crystal, symmetry, case, functional, longest W–X distance (X = first-shell neighbor) [Å], εzz (z normal to the (001) plane) [%]
WPtPd, Imm2, "(001) biaxial strain, ε = -3.6%", DFT-PBEsol, 2.859, 3.106